Relaxed structures from a DFT study of Ti substituting for Si at the Σ11 (113)[1-10] symmetric tilt grain boundary in fluorite NiSi2

They can include metastable forms and reference structures, such as a clean host or a free molecule. Learned potentials proposed many of the starting structures, and made any amorphous part.

A periodic cell (Ni42Si83Ti), relaxed in r2SCAN with the first 21 atoms held:
126
Lattice="5.7128 -6.3158 0 5.7128 6.3158 0 0 0 23.3645" pbc="T T T"
Si 3.197 -3.366 0
Si 7.006 -3.366 0
Si 5.135 -1.866 0
Si 8.944 -1.866 0
Ni 1.745 0.496 0
Ni 5.553 0.496 0
Ni 9.362 0.496 0
Si 5.102 2.95 0
Si 7.039 4.45 0
Si 3.672 -0.09 1.33
Si 7.48 -0.09 1.33
Si 11.289 -0.09 1.33
Ni 3.865 -2.356 1.942
Ni 7.674 -2.356 1.942
Ni 5.769 3.96 1.942
Ni 3.865 -2.356 21.422
Ni 7.674 -2.356 21.422
Ni 5.769 3.96 21.422
Si 3.672 -0.09 22.034
Si 7.48 -0.09 22.034
Si 11.289 -0.09 22.034
Si 1.861 1.623 2.091
Si 5.672 1.623 2.094
Si 9.483 1.623 2.092
Si 5.741 -2.882 3.064
Si 3.836 3.439 3.07
Si 7.646 3.436 3.067
Ni 5.692 -5.233 3.359
Ni 3.783 1.084 3.355
Ni 7.603 1.082 3.355
Si 3.807 -1.189 3.868
Si 7.62 -1.188 3.869
Si 5.713 5.127 3.868
Si 1.888 0.533 4.584
Si 5.7 0.534 4.568
Si 9.51 0.535 4.585
Ni 5.717 -1.72 5.145
Ni 1.908 -1.721 5.15
Ni 9.528 -1.716 5.159
Si 5.699 -4.031 5.366
Si 3.788 2.286 5.362
Si 7.611 2.285 5.361
Si 3.814 -2.294 6.34
Si 7.62 -2.297 6.337
Si 5.72 4.035 6.35
Ni 5.701 1.721 6.534
Ni 1.885 1.713 6.564
Ni 9.514 1.718 6.564
Si 1.902 -0.544 7.127
Si 5.709 -0.535 7.11
Si 9.524 -0.537 7.135
Si 3.804 1.175 7.806
Si 7.603 1.161 7.807
Si 5.702 -5.117 7.853
Ni 3.806 -1.096 8.336
Ni 7.611 -1.105 8.337
Ni 5.716 5.251 8.364
Si 5.674 2.879 8.631
Si 3.801 -3.457 8.67
Si 7.586 -3.433 8.656
Si 1.925 -1.711 9.574
Si 5.696 -1.57 9.578
Si 9.534 -1.64 9.607
Ni 3.738 2.344 9.709
Ni 7.547 2.298 9.723
Ni 5.72 -3.946 9.817
Si 0.169 0.078 10.392
Si 3.875 0.115 10.379
Si 7.745 0.076 10.37
Si 4.41 -4.476 11.683
Si 6.272 -2.674 11.683
Ni 2.062 -0.751 11.682
Ni 9.695 -0.497 11.685
Ni 5.818 -0.418 11.683
Ti 2.08 1.74 11.685
Si 6.193 1.9 11.685
Si 4.227 3.326 11.684
Si 8.208 3.262 11.683
Si 0.169 0.079 12.975
Si 3.873 0.115 12.989
Si 7.743 0.076 12.998
Ni 5.72 -3.947 13.548
Ni 7.547 2.297 13.643
Ni 3.737 2.341 13.658
Si 1.924 -1.713 13.791
Si 5.695 -1.573 13.788
Si 9.532 -1.643 13.761
Si 3.801 -3.459 14.696
Si 7.586 -3.433 14.709
Si 5.674 2.879 14.736
Ni 3.804 -1.099 15.029
Ni 7.609 -1.107 15.029
Ni 5.715 5.251 15.001
Si 5.702 -5.118 15.513
Si 3.805 1.171 15.561
Si 7.603 1.159 15.559
Si 1.902 -0.544 16.238
Si 9.523 -0.538 16.23
Si 5.708 -0.536 16.255
Ni 1.884 1.712 16.801
Ni 5.699 1.719 16.832
Ni 9.513 1.716 16.801
Si 3.813 -2.297 17.026
Si 7.62 -2.298 17.029
Si 5.721 4.033 17.016
Si 5.698 -4.031 17.999
Si 3.787 2.286 18.003
Si 7.61 2.285 18.004
Ni 1.909 -1.721 18.214
Ni 5.718 -1.721 18.219
Ni 9.53 -1.717 18.206
Si 1.889 0.531 18.781
Si 5.699 0.532 18.797
Si 9.51 0.534 18.78
Si 3.806 -1.188 19.496
Si 7.619 -1.187 19.495
Si 5.713 5.127 19.496
Ni 5.693 -5.232 20.007
Ni 3.783 1.084 20.01
Ni 7.602 1.083 20.01
Si 5.741 -2.882 20.3
Si 3.836 3.438 20.294
Si 7.645 3.436 20.297
Si 1.861 1.624 21.273
Si 5.672 1.624 21.27
Si 9.482 1.625 21.272

A periodic cell (Ni42Si83Ti), relaxed in r2SCAN with the first 21 atoms held:
126
Lattice="5.7128 -6.3158 0 5.7128 6.3158 0 0 0 23.3645" pbc="T T T"
Si 3.197 -3.366 0
Si 7.006 -3.366 0
Si 5.135 -1.866 0
Si 8.944 -1.866 0
Ni 1.745 0.496 0
Ni 5.553 0.496 0
Ni 9.362 0.496 0
Si 5.102 2.95 0
Si 7.039 4.45 0
Si 3.672 -0.09 1.33
Si 7.48 -0.09 1.33
Si 11.289 -0.09 1.33
Ni 3.865 -2.356 1.942
Ni 7.674 -2.356 1.942
Ni 5.769 3.96 1.942
Ni 3.865 -2.356 21.422
Ni 7.674 -2.356 21.422
Ni 5.769 3.96 21.422
Si 3.672 -0.09 22.034
Si 7.48 -0.09 22.034
Si 11.289 -0.09 22.034
Si 1.865 1.623 2.092
Si 5.673 1.624 2.091
Si 9.487 1.623 2.095
Si 5.745 -2.876 3.071
Si 3.838 3.438 3.065
Si 7.648 3.44 3.063
Ni 7.599 1.082 3.35
Ni 5.701 -5.226 3.368
Ni 3.789 1.084 3.354
Si 3.82 -1.187 3.867
Si 7.622 -1.189 3.869
Si 5.718 5.135 3.862
Si 1.901 0.548 4.593
Si 5.703 0.529 4.57
Si 9.509 0.537 4.58
Ni 1.919 -1.707 5.144
Ni 9.531 -1.714 5.146
Ni 5.732 -1.722 5.158
Si 7.61 2.294 5.348
Si 5.718 -4.028 5.379
Si 3.802 2.288 5.357
Si 3.819 -2.281 6.338
Si 5.724 4.037 6.306
Si 7.643 -2.283 6.363
Ni 5.711 1.713 6.534
Ni 9.504 1.726 6.545
Ni 1.921 1.735 6.586
Si 1.918 -0.524 7.115
Si 5.742 -0.543 7.13
Si 9.527 -0.537 7.132
Si 5.707 -5.122 7.809
Si 7.617 1.161 7.808
Si 3.829 1.197 7.854
Ni 3.83 -1.072 8.341
Ni 5.716 5.246 8.31
Ni 7.659 -1.104 8.374
Si 3.774 -3.436 8.636
Si 5.665 2.925 8.566
Si 7.661 -3.451 8.724
Si 5.749 -1.668 9.581
Si 1.913 -1.621 9.557
Ni 5.651 -3.974 9.742
Si 9.592 -1.656 9.74
Ni 7.494 2.375 9.691
Ni 3.916 2.318 9.853
Si 0.089 0.094 10.349
Si 3.892 0.016 10.387
Si 7.728 0.123 10.362
Si 5.804 1.628 11.175
Si 4.328 -4.37 11.687
Si 6.348 -2.978 11.687
Ni 5.842 -0.606 11.673
Ni 1.987 -0.537 11.671
Ni 9.594 -0.318 11.693
Si 2.611 1.966 11.712
Si 8.102 3.333 11.658
Ti 5.569 3.871 12.175
Si 5.817 -6.156 12.993
Si 3.898 0.073 13.01
Si 7.66 0.162 13.015
Ni 5.629 -3.947 13.634
Ni 3.788 2.344 13.621
Si 9.398 -1.617 13.714
Ni 7.529 2.424 13.666
Si 1.965 -1.59 13.791
Si 5.726 -1.631 13.783
Si 3.756 -3.423 14.747
Si 7.594 -3.442 14.712
Si 5.645 2.865 14.763
Ni 3.815 -1.071 15.048
Ni 7.591 -1.087 15.047
Ni 5.696 5.219 14.963
Si 5.68 -5.145 15.536
Si 7.592 1.186 15.537
Si 3.788 1.19 15.552
Si 9.517 -0.552 16.21
Si 1.876 -0.54 16.232
Si 5.705 -0.534 16.265
Ni 1.867 1.707 16.807
Ni 5.694 1.716 16.827
Ni 9.493 1.702 16.816
Si 3.806 -2.298 17.035
Si 7.604 -2.298 17.032
Si 5.706 4.036 17.009
Si 5.685 -4.033 18.006
Si 3.776 2.281 17.999
Si 7.596 2.283 18.01
Ni 1.896 -1.717 18.205
Ni 5.705 -1.724 18.227
Ni 9.52 -1.722 18.201
Si 1.882 0.533 18.788
Si 5.695 0.528 18.797
Si 9.499 0.528 18.789
Si 3.796 -1.187 19.497
Si 7.614 -1.19 19.494
Si 5.703 5.128 19.495
Ni 5.686 -5.234 20.012
Ni 3.781 1.085 20.008
Ni 7.592 1.081 20.016
Si 5.739 -2.884 20.304
Si 3.836 3.438 20.294
Si 7.642 3.436 20.295
Si 1.858 1.622 21.272
Si 5.667 1.623 21.273
Si 9.478 1.624 21.273

A periodic cell (Ni42Si83Ti), relaxed in r2SCAN with the first 21 atoms held:
126
Lattice="5.7128 -6.3158 0 5.7128 6.3158 0 0 0 23.3645" pbc="T T T"
Si 3.197 -3.366 0
Si 7.006 -3.366 0
Si 5.135 -1.866 0
Si 8.944 -1.866 0
Ni 1.745 0.496 0
Ni 5.553 0.496 0
Ni 9.362 0.496 0
Si 5.102 2.95 0
Si 7.039 4.45 0
Si 3.672 -0.09 1.33
Si 7.48 -0.09 1.33
Si 11.289 -0.09 1.33
Ni 3.865 -2.356 1.942
Ni 7.674 -2.356 1.942
Ni 5.769 3.96 1.942
Ni 3.865 -2.356 21.422
Ni 7.674 -2.356 21.422
Ni 5.769 3.96 21.422
Si 3.672 -0.09 22.034
Si 7.48 -0.09 22.034
Si 11.289 -0.09 22.034
Si 1.861 1.625 2.094
Si 5.668 1.624 2.09
Si 9.479 1.626 2.094
Si 5.74 -2.889 3.056
Si 3.836 3.433 3.057
Si 7.644 3.438 3.067
Ni 5.688 -5.233 3.352
Ni 3.784 1.084 3.353
Ni 7.592 1.089 3.356
Si 3.798 -1.189 3.863
Si 7.612 -1.183 3.854
Si 5.708 5.13 3.865
Si 1.883 0.533 4.573
Si 5.693 0.524 4.563
Si 9.505 0.537 4.574
Ni 1.903 -1.714 5.146
Ni 5.711 -1.731 5.117
Ni 9.516 -1.718 5.129
Si 5.692 -4.038 5.367
Si 3.782 2.287 5.353
Si 7.599 2.294 5.364
Si 3.814 -2.296 6.322
Si 7.612 -2.29 6.293
Si 5.703 4.023 6.325
Ni 1.878 1.705 6.549
Ni 5.685 1.706 6.536
Ni 9.508 1.72 6.545
Si 1.879 -0.551 7.14
Si 5.711 -0.548 7.083
Si 9.529 -0.532 7.114
Si 3.787 1.16 7.801
Si 7.609 1.182 7.804
Si 5.678 -5.169 7.883
Ni 3.842 -1.098 8.313
Ni 7.605 -1.082 8.291
Ni 5.687 5.177 8.309
Si 3.789 -3.444 8.646
Si 7.592 -3.409 8.563
Si 5.629 2.834 8.602
Si 1.944 -1.593 9.54
Si 5.75 -1.581 9.6
Si 9.448 -1.541 9.576
Ni 3.712 2.319 9.746
Ni 7.544 2.39 9.672
Ni 5.72 -3.893 9.756
Si 7.631 0.171 10.346
Si 3.903 0.025 10.367
Si 1.802 1.409 10.802
Ti 5.656 3.972 11.005
Si 4.378 -4.526 11.553
Si 6.367 -2.821 11.702
Ni 2.049 -0.7 11.698
Ni 5.776 -0.459 11.712
Ni 9.451 -0.515 11.713
Si 8.13 3.193 11.716
Si 3.068 3.335 11.724
Si 5.765 1.774 12.251
Si 0.068 0.008 12.833
Si 3.822 0.097 13.008
Si 7.66 0.142 13.033
Ni 5.659 -3.963 13.553
Ni 3.878 2.384 13.618
Ni 7.533 2.341 13.729
Si 1.921 -1.654 13.813
Si 5.696 -1.617 13.782
Si 9.547 -1.597 13.789
Si 3.801 -3.436 14.731
Si 7.603 -3.45 14.678
Si 5.688 2.943 14.804
Ni 7.604 -1.107 15.039
Ni 5.725 5.285 15.031
Ni 3.825 -1.073 15.054
Si 5.705 -5.103 15.512
Si 3.808 1.194 15.549
Si 7.609 1.152 15.606
Si 9.522 -0.526 16.247
Si 1.908 -0.518 16.253
Si 5.717 -0.526 16.27
Ni 1.898 1.733 16.802
Ni 5.696 1.737 16.843
Ni 9.515 1.727 16.83
Si 3.816 -2.284 17.039
Si 7.621 -2.29 17.034
Si 5.718 4.063 17.048
Si 5.709 -4.022 17.998
Si 3.787 2.299 18.015
Si 7.61 2.297 18.021
Ni 1.911 -1.708 18.224
Ni 5.719 -1.714 18.232
Ni 9.525 -1.704 18.223
Si 1.893 0.543 18.78
Si 5.698 0.538 18.804
Si 9.511 0.543 18.798
Si 3.809 -1.182 19.503
Si 7.618 -1.182 19.503
Si 5.713 5.138 19.506
Ni 5.699 -5.225 20.009
Ni 3.783 1.088 20.016
Ni 7.598 1.087 20.02
Si 5.743 -2.877 20.303
Si 3.836 3.442 20.302
Si 7.647 3.442 20.303
Si 1.863 1.626 21.277
Si 5.67 1.626 21.275
Si 9.484 1.627 21.273

A periodic cell (Ni42Si83Ti), relaxed in r2SCAN with the first 21 atoms held:
126
Lattice="5.7128 -6.3158 0 5.7128 6.3158 0 0 0 23.3645" pbc="T T T"
Si 3.197 -3.366 0
Si 7.006 -3.366 0
Si 5.135 -1.866 0
Si 8.944 -1.866 0
Ni 1.745 0.496 0
Ni 5.553 0.496 0
Ni 9.362 0.496 0
Si 5.102 2.95 0
Si 7.039 4.45 0
Si 3.672 -0.09 1.33
Si 7.48 -0.09 1.33
Si 11.289 -0.09 1.33
Ni 3.865 -2.356 1.942
Ni 7.674 -2.356 1.942
Ni 5.769 3.96 1.942
Ni 3.865 -2.356 21.422
Ni 7.674 -2.356 21.422
Ni 5.769 3.96 21.422
Si 3.672 -0.09 22.034
Si 7.48 -0.09 22.034
Si 11.289 -0.09 22.034
Si 1.861 1.627 2.088
Si 5.668 1.627 2.089
Si 9.479 1.628 2.092
Si 5.74 -2.88 3.053
Si 3.837 3.445 3.061
Si 7.646 3.44 3.055
Ni 5.691 -5.229 3.349
Ni 3.781 1.092 3.347
Ni 7.59 1.09 3.348
Si 3.805 -1.177 3.85
Si 7.613 -1.178 3.855
Si 5.71 5.135 3.858
Si 1.888 0.547 4.576
Si 5.69 0.544 4.569
Si 9.503 0.545 4.57
Ni 1.917 -1.709 5.119
Ni 5.705 -1.712 5.112
Ni 9.52 -1.698 5.128
Si 5.696 -4.018 5.348
Si 3.785 2.314 5.348
Si 7.595 2.3 5.347
Si 3.813 -2.295 6.319
Si 7.609 -2.267 6.31
Si 5.719 4.044 6.307
Ni 1.892 1.744 6.542
Ni 5.68 1.744 6.527
Ni 9.503 1.726 6.532
Si 1.927 -0.529 7.095
Si 5.689 -0.525 7.084
Si 9.518 -0.519 7.112
Si 5.71 -5.11 7.826
Si 3.798 1.137 7.798
Si 7.584 1.22 7.809
Ni 3.817 -1.133 8.322
Ni 7.564 -1.036 8.287
Ni 5.76 5.258 8.283
Si 3.776 -3.467 8.624
Si 7.593 -3.405 8.632
Si 5.668 2.893 8.631
Ti 9.526 -1.679 9.568
Si 1.925 -1.621 9.599
Si 5.74 -1.633 9.596
Ni 3.739 2.227 9.734
Ni 7.557 2.364 9.747
Ni 5.658 -3.96 9.759
Si 3.924 0.018 10.37
Si 0.074 0.066 10.363
Si 7.742 0.101 10.36
Si 4.398 -4.434 11.721
Si 6.335 -2.947 11.695
Ni 2.027 -0.508 11.706
Ni 5.864 -0.527 11.711
Ni 9.649 -0.479 11.74
Si 2.481 1.846 11.686
Si 6.312 1.814 11.693
Si 4.444 3.313 11.681
Si 8.213 3.355 11.694
Si 0.124 0.1 13.039
Si 3.928 0.071 13.02
Si 7.735 0.088 13.049
Ni 3.763 2.351 13.637
Ni 5.671 -3.951 13.653
Ni 7.563 2.345 13.651
Si 1.932 -1.638 13.788
Si 5.749 -1.631 13.797
Si 9.555 -1.635 13.804
Si 3.781 -3.439 14.756
Si 7.598 -3.431 14.759
Si 5.688 2.884 14.759
Ni 3.82 -1.092 15.046
Ni 7.63 -1.086 15.061
Ni 5.732 5.232 15.056
Si 5.712 -5.133 15.561
Si 3.804 1.179 15.554
Si 7.613 1.18 15.566
Si 1.917 -0.535 16.264
Si 5.717 -0.536 16.264
Si 9.533 -0.535 16.264
Ni 1.896 1.718 16.837
Ni 5.7 1.716 16.836
Ni 9.512 1.716 16.837
Si 3.818 -2.292 17.046
Si 5.723 4.024 17.049
Si 7.626 -2.292 17.053
Si 5.703 -4.025 18.019
Si 3.798 2.29 18.021
Si 7.606 2.29 18.02
Ni 1.914 -1.718 18.232
Ni 5.72 -1.718 18.233
Ni 9.531 -1.718 18.231
Si 1.892 0.532 18.801
Si 5.698 0.533 18.802
Si 9.508 0.532 18.802
Si 3.81 -1.183 19.506
Si 7.619 -1.184 19.505
Si 5.716 5.132 19.505
Ni 5.693 -5.231 20.02
Ni 3.788 1.085 20.021
Ni 7.596 1.085 20.02
Si 5.742 -2.882 20.308
Si 3.838 3.435 20.308
Si 7.647 3.435 20.308
Si 1.864 1.625 21.277
Si 5.672 1.626 21.278
Si 9.481 1.626 21.276

A periodic cell (Ni42Si83Ti), relaxed in r2SCAN with the first 21 atoms held:
126
Lattice="5.7128 -6.3158 0 5.7128 6.3158 0 0 0 23.3645" pbc="T T T"
Si 3.197 -3.366 0
Si 7.006 -3.366 0
Si 5.135 -1.866 0
Si 8.944 -1.866 0
Ni 1.745 0.496 0
Ni 5.553 0.496 0
Ni 9.362 0.496 0
Si 5.102 2.95 0
Si 7.039 4.45 0
Si 3.672 -0.09 1.33
Si 7.48 -0.09 1.33
Si 11.289 -0.09 1.33
Ni 3.865 -2.356 1.942
Ni 7.674 -2.356 1.942
Ni 5.769 3.96 1.942
Ni 3.865 -2.356 21.422
Ni 7.674 -2.356 21.422
Ni 5.769 3.96 21.422
Si 3.672 -0.09 22.034
Si 7.48 -0.09 22.034
Si 11.289 -0.09 22.034
Si 1.864 1.623 2.088
Si 5.671 1.624 2.088
Si 9.49 1.624 2.092
Si 5.746 -2.877 3.071
Si 3.837 3.437 3.063
Si 7.648 3.435 3.055
Ni 3.785 1.083 3.347
Ni 7.599 1.078 3.337
Ni 5.705 -5.225 3.365
Si 3.823 -1.187 3.864
Si 7.623 -1.194 3.875
Si 5.716 5.137 3.855
Si 5.704 0.526 4.554
Si 9.508 0.534 4.562
Si 1.903 0.551 4.604
Ni 1.919 -1.715 5.127
Ni 9.528 -1.715 5.14
Ni 5.735 -1.719 5.153
Si 7.616 2.288 5.328
Si 5.73 -4.028 5.377
Si 3.8 2.285 5.351
Si 3.822 -2.29 6.317
Si 5.726 4.038 6.29
Si 7.64 -2.301 6.394
Ni 5.722 1.713 6.509
Ni 9.509 1.724 6.519
Ni 1.931 1.723 6.614
Si 1.922 -0.544 7.106
Si 5.74 -0.541 7.121
Si 9.535 -0.52 7.104
Si 5.708 -5.115 7.811
Si 3.854 1.17 7.831
Si 7.617 1.171 7.804
Ni 3.829 -1.102 8.322
Ni 5.725 5.235 8.312
Ni 7.658 -1.076 8.378
Si 5.718 2.92 8.514
Si 3.709 -3.438 8.594
Ti 7.666 -3.501 8.957
Si 5.746 -1.652 9.584
Si 1.927 -1.608 9.577
Si 9.583 -1.617 9.611
Ni 7.494 2.37 9.723
Ni 5.494 -4.028 9.766
Ni 4.066 2.25 9.874
Si 3.936 -0.023 10.381
Si 0.102 0.084 10.351
Si 7.715 0.114 10.375
Si 6.335 -2.982 11.611
Si 6.187 1.858 11.638
Si 4.3 -4.426 11.725
Ni 2.035 -0.519 11.694
Ni 5.839 -0.521 11.698
Ni 9.64 -0.477 11.707
Si 2.506 1.819 11.695
Si 8.128 3.376 11.681
Si 4.376 3.467 11.759
Si 0.11 0.09 13.011
Si 3.924 0.069 13.025
Si 7.7 0.081 13.022
Ni 5.659 -3.953 13.588
Ni 7.498 2.342 13.621
Ni 3.728 2.361 13.626
Si 1.907 -1.636 13.782
Si 5.733 -1.634 13.776
Si 9.526 -1.595 13.818
Si 3.757 -3.44 14.713
Si 7.564 -3.428 14.754
Si 5.651 2.89 14.762
Ni 3.798 -1.091 15.033
Ni 5.711 5.239 15.043
Ni 7.61 -1.09 15.051
Si 5.693 -5.123 15.531
Si 3.778 1.179 15.55
Si 7.583 1.183 15.544
Si 1.895 -0.535 16.26
Si 5.696 -0.537 16.254
Si 9.512 -0.527 16.264
Ni 1.871 1.719 16.825
Ni 5.675 1.717 16.826
Ni 9.493 1.725 16.805
Si 3.803 -2.288 17.033
Si 7.611 -2.29 17.049
Si 5.708 4.03 17.046
Si 5.68 -4.024 18.009
Si 3.776 2.292 18.016
Si 7.589 2.291 18.007
Ni 1.902 -1.718 18.227
Ni 5.706 -1.716 18.225
Ni 9.518 -1.715 18.227
Si 1.879 0.534 18.795
Si 5.687 0.535 18.797
Si 9.498 0.54 18.787
Si 3.8 -1.184 19.503
Si 7.607 -1.183 19.503
Si 5.705 5.133 19.504
Ni 5.681 -5.229 20.012
Ni 3.776 1.086 20.017
Ni 7.589 1.087 20.012
Si 5.738 -2.879 20.304
Si 3.834 3.437 20.305
Si 7.643 3.437 20.305
Si 1.854 1.623 21.275
Si 5.666 1.626 21.273
Si 9.474 1.625 21.275

A slab (Ni42Si83Ti), relaxed in r2SCAN with the first 21 atoms held:
126
Lattice="5.7128 -6.3158 0 5.7128 6.3158 0 0 0 35.05" pbc="T T F"
Ni 3.911 -2.376 16.39
Ni 7.72 -2.376 16.39
Ni 5.816 3.94 16.39
Si 3.719 -0.104 16.989
Si 7.528 -0.104 16.989
Si 5.624 6.212 16.989
Si 3.239 -3.394 18.323
Si 7.047 -3.394 18.323
Si 5.179 -1.893 18.329
Si 8.988 -1.893 18.329
Ni 1.791 0.472 18.328
Ni 5.599 0.472 18.328
Ni 9.408 0.472 18.328
Si 5.143 2.922 18.323
Si 7.084 4.423 18.329
Si 3.718 -0.099 19.673
Si 7.527 -0.099 19.673
Si 5.623 6.217 19.673
Ni 3.9 -2.373 20.252
Ni 7.709 -2.373 20.252
Ni 5.804 3.943 20.252
Si 5.751 -2.816 6.496
Si 3.846 3.5 6.496
Si 7.655 3.5 6.496
Ni 1.943 -0.483 6.908
Ni 5.751 -0.483 6.908
Ni 9.56 -0.483 6.909
Si 1.937 1.874 7.084
Si 5.745 1.874 7.084
Si 9.553 1.874 7.084
Si 5.752 -6.231 7.939
Si 3.848 0.085 7.939
Si 7.656 0.085 7.939
Ni 5.746 -3.959 8.575
Ni 3.842 2.357 8.575
Ni 7.65 2.357 8.576
Si 1.94 -1.661 8.81
Si 5.749 -1.661 8.81
Si 9.557 -1.661 8.811
Si 3.842 -3.407 9.694
Si 7.651 -3.406 9.695
Si 5.746 2.909 9.695
Ni 3.846 -1.091 10.037
Ni 7.654 -1.091 10.037
Ni 5.75 5.225 10.037
Si 5.742 -5.144 10.488
Si 3.838 1.172 10.489
Si 7.646 1.172 10.489
Si 1.941 -0.552 11.232
Si 5.75 -0.552 11.232
Si 9.558 -0.552 11.232
Ni 1.931 1.723 11.746
Ni 5.74 1.723 11.746
Ni 9.549 1.723 11.745
Si 3.851 -2.286 12.031
Si 7.659 -2.286 12.031
Si 5.755 4.029 12.031
Si 5.74 -4.033 12.957
Si 3.836 2.283 12.957
Si 7.645 2.283 12.957
Ni 1.946 -1.726 13.213
Ni 5.755 -1.726 13.213
Ni 9.563 -1.726 13.213
Si 1.932 0.532 13.732
Si 5.741 0.532 13.733
Si 9.55 0.532 13.733
Si 3.847 -1.198 14.478
Si 7.656 -1.198 14.478
Si 5.751 5.118 14.479
Ni 5.735 -5.241 14.959
Ni 3.83 1.075 14.96
Ni 7.639 1.075 14.959
Si 5.787 -2.893 15.271
Si 3.883 3.423 15.271
Si 7.692 3.423 15.271
Si 1.905 1.607 16.232
Si 5.715 1.607 16.231
Si 9.522 1.606 16.232
Si 1.89 1.61 20.427
Si 5.71 1.611 20.423
Si 9.513 1.61 20.422
Si 5.777 -2.894 21.374
Si 3.872 3.423 21.369
Si 7.679 3.429 21.378
Ni 5.715 -5.23 21.713
Ni 3.822 1.083 21.689
Ni 7.634 1.089 21.71
Si 3.836 -1.193 22.169
Si 7.647 -1.192 22.162
Si 5.739 5.121 22.167
Si 1.924 0.543 22.923
Si 5.727 0.534 22.926
Si 9.538 0.544 22.951
Ni 1.93 -1.716 23.425
Ni 5.752 -1.733 23.403
Ni 9.551 -1.728 23.418
Si 5.716 -4.029 23.73
Si 3.821 2.292 23.687
Si 7.638 2.301 23.712
Si 3.85 -2.299 24.581
Si 7.641 -2.261 24.626
Si 5.745 4.049 24.635
Ni 1.937 1.758 24.894
Ni 5.71 1.761 24.89
Ni 9.522 1.724 24.962
Si 9.58 -0.572 25.358
Si 1.912 -0.537 25.411
Si 5.767 -0.534 25.379
Si 3.815 1.178 26.15
Si 7.538 1.233 26.141
Si 5.862 -5.118 26.193
Ni 3.866 -1.062 26.456
Ni 7.685 -1.028 26.543
Ni 5.733 5.223 26.589
Si 7.661 -3.328 27.033
Si 5.634 2.925 27.042
Si 3.677 -3.231 27.06
Ti 9.63 0.629 27.679
Ni 5.654 -3.67 27.896
Si 1.931 -1.589 27.856
Si 9.519 -1.817 27.983
Si 5.632 -1.41 28.06
Ni 3.757 2.246 28.092
Ni 7.517 2.392 28.05
Si 3.64 0.008 28.58
Si 7.333 0.191 28.596

A slab (Ni42Si83Ti), relaxed in r2SCAN with the first 21 atoms held:
126
Lattice="5.7128 -6.3158 0 5.7128 6.3158 0 0 0 35.05" pbc="T T F"
Ni 3.911 -2.376 16.39
Ni 7.72 -2.376 16.39
Ni 5.816 3.94 16.39
Si 3.719 -0.104 16.989
Si 7.528 -0.104 16.989
Si 5.624 6.212 16.989
Si 3.239 -3.394 18.323
Si 7.047 -3.394 18.323
Si 5.179 -1.893 18.329
Si 8.988 -1.893 18.329
Ni 1.791 0.472 18.328
Ni 5.599 0.472 18.328
Ni 9.408 0.472 18.328
Si 5.143 2.922 18.323
Si 7.084 4.423 18.329
Si 3.718 -0.099 19.673
Si 7.527 -0.099 19.673
Si 5.623 6.217 19.673
Ni 3.9 -2.373 20.252
Ni 7.709 -2.373 20.252
Ni 5.804 3.943 20.252
Si 5.751 -2.814 6.495
Si 3.846 3.502 6.495
Si 7.655 3.502 6.495
Ni 1.942 -0.482 6.908
Ni 5.751 -0.482 6.908
Ni 9.559 -0.482 6.908
Si 1.936 1.876 7.084
Si 5.745 1.876 7.084
Si 9.554 1.876 7.084
Si 5.752 -6.229 7.938
Si 3.848 0.087 7.938
Si 7.656 0.087 7.939
Ni 5.746 -3.957 8.575
Ni 3.842 2.359 8.575
Ni 7.65 2.359 8.575
Si 1.94 -1.66 8.81
Si 5.749 -1.659 8.81
Si 9.557 -1.659 8.81
Si 3.842 -3.405 9.694
Si 7.651 -3.405 9.694
Si 5.746 2.911 9.694
Ni 3.846 -1.089 10.037
Ni 7.654 -1.09 10.037
Ni 5.75 5.226 10.037
Si 5.742 -5.142 10.488
Si 3.838 1.174 10.488
Si 7.646 1.174 10.488
Si 1.941 -0.551 11.231
Si 5.75 -0.551 11.232
Si 9.558 -0.551 11.232
Ni 1.931 1.724 11.745
Ni 5.74 1.725 11.745
Ni 9.549 1.724 11.745
Si 3.85 -2.285 12.031
Si 7.659 -2.285 12.031
Si 5.755 4.03 12.03
Si 5.74 -4.032 12.957
Si 3.836 2.284 12.956
Si 7.644 2.284 12.956
Ni 1.946 -1.725 13.212
Ni 5.755 -1.725 13.213
Ni 9.564 -1.725 13.213
Si 1.931 0.533 13.732
Si 5.74 0.534 13.732
Si 9.549 0.533 13.732
Si 3.847 -1.197 14.479
Si 7.656 -1.197 14.479
Si 5.752 5.119 14.479
Ni 5.733 -5.24 14.959
Ni 3.829 1.076 14.958
Ni 7.638 1.076 14.958
Si 5.787 -2.893 15.27
Si 3.883 3.423 15.27
Si 7.691 3.423 15.269
Si 1.905 1.607 16.232
Si 5.713 1.606 16.232
Si 9.521 1.607 16.232
Si 1.9 1.615 20.42
Si 5.695 1.611 20.424
Si 9.503 1.611 20.426
Si 5.775 -2.88 21.381
Si 3.871 3.408 21.398
Si 7.68 3.418 21.369
Ni 5.726 -5.222 21.686
Ni 3.814 1.084 21.698
Ni 7.607 1.084 21.705
Si 3.843 -1.19 22.161
Si 7.646 -1.193 22.173
Si 5.753 5.129 22.157
Si 1.93 0.55 22.942
Si 9.535 0.532 22.904
Si 5.702 0.565 22.978
Ni 1.949 -1.746 23.401
Ni 5.744 -1.707 23.432
Ni 9.574 -1.724 23.4
Si 5.727 -4.01 23.688
Si 7.605 2.275 23.714
Si 3.83 2.27 23.771
Si 3.846 -2.297 24.634
Si 7.681 -2.29 24.588
Si 5.759 4.027 24.592
Ni 9.523 1.73 24.861
Ni 1.875 1.767 24.902
Ni 5.746 1.736 24.998
Si 2.063 -0.515 25.314
Si 5.761 -0.571 25.424
Si 9.594 -0.541 25.374
Si 5.677 -5.08 26.081
Si 7.663 1.15 26.15
Ni 7.719 -1.09 26.534
Ni 5.854 5.323 26.454
Ni 3.841 -1.196 26.632
Si 3.757 -3.488 27.025
Si 7.605 -3.31 27.003
Si 5.714 3.092 26.986
Si 4.82 0.729 27.363
Ti 2.132 0.609 27.597
Si 5.777 -1.727 27.823
Si 9.622 -1.501 27.827
Ni 5.678 -4.01 28.029
Si 1.859 -1.806 27.955
Ni 3.819 2.584 28.016
Ni 7.536 2.304 28.069
Si 7.022 0.14 28.537
Si 11.207 0.111 28.554
